{"formula": "CuGa3O6", "sg": "R-3, rhombohedral", "xc": "DFT-r2SCAN", "magnetic moment per atom [μB/atom]": 0.0}
{"formula": "Y5B2", "sg": "P-3m1, trigonal", "xc": "DFT-r2SCAN", "volumetric mass density [g/cm3]": 4.07, "ΔE vs. competing phases [meV/atom]": 282, "cohesive energy [eV atom⁻¹]": 4.70, "Fermi-level density of states [per eV per atom]": 0.71}
{"formula": "Tl4Ca3O9", "sg": "Cm, monoclinic", "xc": "DFT-r2SCAN", "electronic contribution to the dielectric constant from r2SCAN": 5.40}
{"formula": "Mn2IrAl (113)", "sg": "P4/mmm, tetragonal", "xc": "DFT-r2SCAN", "electron work function [eV]": 4.5}
{"formula": "MoO", "sg": "P41, tetragonal", "xc": "DFT-r2SCAN", "computed band gap [eV]": 0.2}
{"formula": "MgAl2Te4", "sg": "I-4, tetragonal", "xc": "G₀W₀@r2SCAN", "computed direct–fundamental quasiparticle gap difference (G₀W₀, electron–hole interaction neglected) [eV]": 0.00}
{"formula": "Ag2Bi4Se7", "sg": "R-3m, rhombohedral", "xc": "r2SCAN+rVV10", "K0 [GPa]": 43}
{"formula": "Ga2SiN3", "sg": "P21/c, monoclinic", "xc": "DFT-r2SCAN", "volume [Å3/atom]": 12}
{"formula": "TiTa3S6", "sg": "P6322, hexagonal", "xc": "r2SCAN+rVV10", "volumetric mass density [g/cm3]": 7.30, "ΔE vs. competing phases [meV/atom]": -35, "cohesive energy [eV atom⁻¹]": 6.27, "Fermi-level density of states [per eV per atom]": 0.08}
{"formula": "Gd2MoO5", "sg": "P63/mmc, hexagonal", "xc": "DFT-r2SCAN", "magnetic moment per atom [μB/atom]": 0.0}
{"formula": "LaCmAu2", "sg": "Amm2, orthorhombic", "xc": "DFT-r2SCAN", "enthalpy of formation [eV atom⁻¹]": -0.8}
{"formula": "YCu2Si", "sg": "I4/mmm, tetragonal", "xc": "DFT-r2SCAN", "magnetic moment per atom [μB/atom]": 0.0}
{"formula": "MgW3O8", "sg": "C2/m", "xc": "r2SCAN+U", "enthalpy of formation [eV atom⁻¹]": -2.3}
{"formula": "Ca2NiZn2P3", "sg": "P63/mmc", "xc": "PBEsol+DMFT at 600 K with a fixed double counting, paramagnetic", "paramagnetic DMFT band gap [eV]": 0.0, "effective mass enhancement from dynamical mean-field theory": 1.60, "coefficient of the T-linear electronic heat capacity per formula unit in DMFT [mJ/(mol K²)]": 10.1, "maximum root-mean-square z component of the instantaneous local moment in DMFT [μ_B]": 0.97, "maximum persistent local magnetic moment along one axis in the paramagnetic state (DMFT) [μ_B]": 0.20}
{"formula": "NaIn4GeSb3", "sg": "P-43m, cubic", "xc": "r2SCAN+rVV10", "volumetric mass density [g/cm3]": 5.51, "ΔE vs. competing phases [meV/atom]": 6, "cohesive energy [eV atom⁻¹]": 2.89, "Fermi-level density of states [per eV per atom]": 0.00}
{"formula": "MgAu2S2", "sg": "I41/amd", "xc": "r2SCAN+rVV10", "enthalpy of formation [eV atom⁻¹]": -0.5}
{"formula": "NaAlGe3O8 (10-11)", "sg": "R-3m, rhombohedral", "xc": "DFT-r2SCAN", "specific surface energy [J m-2]": 1.0}
{"formula": "rutile-type PdF2", "sg": "P42/mnm", "xc": "DFT-HSE06", "computed band gap [eV]": 3.2}
{"formula": "V2SiO4", "sg": "Pmma, orthorhombic", "xc": "r2SCAN+U", "volumetric mass density [g/cm3]": 4.54, "ΔE vs. competing phases [meV/atom]": 17}
{"formula": "K3TiMn2P3S (11-2)", "sg": "Cm, monoclinic", "xc": "r2SCAN+rVV10", "remark": "perhaps lowered by a distortion", "specific surface energy [J m-2]": 0.6}
{"formula": "Co3NiCu6", "sg": "R3m, rhombohedral", "xc": "DFT-r2SCAN", "volumetric mass density [g/cm3]": 9.20, "ΔE vs. competing phases [meV/atom]": 47, "cohesive energy [eV atom⁻¹]": 4.18, "Fermi-level density of states [per eV per atom]": 0.54}
{"formula": "Ti3WN6", "sg": "R-3m", "xc": "DFT-r2SCAN", "computed band gap [eV]": 0.0}
{"formula": "Ca3LaHfTa3O14", "sg": "R-3m, rhombohedral", "xc": "the RPA on the bulk modulus (on r2SCAN's orbitals)", "RPA bulk modulus [GPa]": 164}
{"formula": "CuMn(CO3)2", "sg": "P-1, triclinic", "xc": "r2SCAN+U", "enthalpy of formation [eV atom⁻¹]": -1.6}
{"formula": "Cs2MnInF6", "sg": "P42/mmc, tetragonal", "xc": "DFT-r2SCAN", "largest site-resolved magnetic moment [μ_B]": 4.07, "saturation magnetization [T]": 0.00, "magnetic energy difference ΔE = E_other − EFM (lowest-energy other order) [meV per magnetic atom]": -19}
{"formula": "CaAs2O6", "sg": "R3, rhombohedral", "xc": "DFT-r2SCAN", "elastic shear modulus [GPa]": 67, "Young's modulus [GPa]": 163}
{"formula": "Nb10V14GaSn7H2", "sg": "Pmm2, orthorhombic", "xc": "DFT-r2SCAN", "enthalpy of formation [eV atom⁻¹]": -0.2}
{"formula": "SrSiAs2", "sg": "I-42d, tetragonal", "xc": "DFT-HSE06", "computed band gap [eV]": 1.4}
{"formula": "Sr6CaTa4V2O21", "sg": "C2, monoclinic", "xc": "DFT-r2SCAN", "volumetric mass density [g/cm3]": 6.63, "ΔE vs. competing phases [meV/atom]": 41, "cohesive energy [eV atom⁻¹]": 6.56}
{"formula": "Ti2RuO6", "sg": "Cmmm, orthorhombic", "xc": "r2SCAN+U, by a search for non-collinear orders", "total magnetic moment allowing for noncollinear order [μB per formula unit]": 0.00}
{"formula": "SrTiF6", "sg": "P42/mcm", "xc": "DFT-r2SCAN", "magnetic moment per atom [μB/atom]": 0.0}
{"formula": "Mn7OsIr2Ga2", "sg": "P-4m2", "xc": "DFT-r2SCAN", "volume [Å3/atom]": 14}